Si at the Σ5 (210)[001] symmetric tilt grain boundary in bcc Mo, one solute atom per 0.89 nm² | RPBE (remark: the same calculation in r2SCAN missed its lab check) | segregation energy from a substitutional site in bulk Mo (negative if bound) (most stable site): -1.35 eV